First-principles data

r2SCAN gives F6 In1 K1 Si1 in #149 an electrons per atom (filled shells, Si 3p) of 0.6, a band centre from the valence band top (filled shells, Si 3p) of -5.70 eV, an electrons per atom (filled shells, F 2p) of 5.7 and a band centre from the valence band top (filled shells, F 2p) of -3.55 eV.
HSE06 predicts that Ge in I4/mmm has a calculated band gap of 0.20 eV.
HSE06 gives Ag1 Au1 Se4 Y2 in #187 a calculated band gap of 2.34 eV.
r2SCAN predicts that Mg4 N12 P6 S1 in #217 has a field gradient Vzz (Mg) of -0.40 ×10²¹ V/m², a field gradient's asymmetry (Mg) of 0.00, a quadrupole coupling size (Mg) of 1.94 MHz, a highest NQR line (Mg) of 0.583 MHz, a field gradient Vzz (P) of -0.89 ×10²¹ V/m² and a field gradient's asymmetry (P) of 0.00.
r2SCAN+rVV10 predicts that Ba1 Cu1 S4 Ta1 in #11 has a gap slope with pressure of -93.5 meV/GPa, a calculated gap slope with log volume of 3.02 eV, a calculated least direct gap slope with log volume of 2.43 eV and a hydrostatic bulk modulus of 32.3 GPa.
r2SCAN predicts that F2 K1 N1 O1 in #62 has a bulk modulus of 19 GPa.
r2SCAN+rVV10 predicts that Cs1 Mn1 S4 Sr1 in #11 has a net moment of 0.29 μB per atom.
r2SCAN predicts that Ca1 In5 Zn1 in #123 has a quadrupole coupling size (Zn) of 0.403 MHz and a highest NQR line (Zn) of 0.121 MHz.
r2SCAN+U shifted to the HSE06 gap predicts that Ag1 F1 Ni1 O4 S1 in #2 has a refractive index at 589 nm (nearly perpendicular to the ab plane) of 1.74, a refractive index at 589 nm (at 27° from a) of 1.74 and a refractive index at 589 nm (at 14° from b) of 1.76.
r2SCAN gives ZrTi2NiPd3As4 in Pm a mean Bader basin volume (Zr) of 13.9 Å³, a mean Bader basin volume (Ti) of 10.6 Å³, a mean Bader basin volume (Ni) of 13.0 Å³, a mean Bader basin volume (Pd) of 18.2 Å³ and a mean Bader basin volume (As) of 20.6 Å³.
r2SCAN gives Na1 Pb4 Rb3 in #63 a field gradient Vzz (Na) of -1.50 ×10²¹ V/m², a field gradient's asymmetry (Na) of 0.03, a quadrupole coupling size (Na) of 3.76 MHz and a highest NQR line (Na) of 1.88 MHz.
r2SCAN gives Ba1 Ir2 O6 in #146 a states at the Fermi level per eV per atom of its element (Ba 5d) of 0.039, a states at the Fermi level per eV per atom of its element (Ir 5d) of 0.66 and a states at the Fermi level per eV per atom of its element (O 2p) of 0.19.